First-principles data

1. Ga₄Ti₂La, slab model of the (100) surface, about 14 Å thick (on the ordered crystal's own axes): DFT-PBEsol density of states within about 0.2 eV of the Fermi level 1.027 states/eV per atom
2. La2Pt2SbP [P3m1], neutral Sb vacancy, 24-atom cell, from the pure elements: vdW-DF3-opt1 (remark: doubtful: it includes the strain energy of another functional's geometry) formation energy 1.98 eV
3. HfZrCuSi4 [Cmcm], (001) surface, 5.5 Å film: DFT-HSE06 (remark: doubtful: it includes the strain energy of another functional's geometry) surface energy 1.98 J/m2
4. rhombohedral Al₃B₂P₅ [R3m], Pb_Al center (site 2 of 3), 1 in 9: DFT-r2SCAN substitution energy 3.50 eV
5. NaGaAs [C2/m]: PET-OMAD-S (machine-learned potential) formation energy -0.37 eV/atom
6. monoclinic Nb₅SiAs₂ [C2/c], neutral Hᵢ center, 32-atom cell, from the pure elements: DFT-HSE06 (remark: doubtful: it includes the strain energy of another functional's geometry) formation energy 0.12 eV
7. Sb₆STe₈, neutral Va_Te center (site 2 of 3) in a sheet, 30-atom cell: DFT-r2SCAN (remark: doubtful) ionization potential 5.22 eV
8. RuB2 [Pmmn], Mg substituting for Ru, 1 in 8: MS1 density of states within about 0.4 eV of the Fermi level 0.231 states/eV per atom
9. cubic RhLiNa₂H₆ [Fm3̄m]: DFT (LDA) bulk modulus 47 GPa
10. Ti4Cu2O [Fd-3m], Fe substituting for Ti (6-fold site), 1 in 16: DFT-r2SCAN (remark: doubtful: the cells may be in different spin or electronic states, so their differences needn't come from the stated change) density of states within about 0.4 eV of the Fermi level 0.652 states/eV per atom, spin polarisation near the Fermi level -1.92 %, net spin moment of the cell 3.04 μB
11. tetragonal ScTe₄ [P4/mcc], (100) surface plane, 12.6 Å film: r²SCAN+SOC calculated band gap 0.62 eV
12. ErNiC2 [Amm2], (010) surface, 4.5 Å film: DFT-PBEsol surface energy 2.26 J/m2